Calculated properties

SevenNet-0 (machine-learned potential) predicts that Cl3IPbTl2 in Cm has a volume of 39.9 Å³ per atom.

DFT (r2SCAN) gives PdTl2F6 in Fm-3m a volume of 17.3 Å³ per atom.

hybrid DFT (HSE06) gives Al3MnMo2 in Cmmm (remark: not the ground state) a volume of 15.1 Å³ per atom.

DFT-PBEsol gives Hf2N2O in I4/mmm a volume of 17.0 Å³ per atom.

DFT (r2SCAN) gives BaPdZn2 in R-3m a volume of 24.1 Å³ per atom.

hybrid DFT (HSE06) gives Pb5S4Te in R-3m a volume of 28.0 Å³ per atom.

PET-MAD-S 1.6 (machine-learned potential) gives BPSi2 in I-42d (at 6 GPa) a volume of 14.5 Å³ per atom.

MACE-MPA-0 (machine-learned potential) gives AgMgSn in P6_3/mmc a volume of 21.5 Å³ per atom.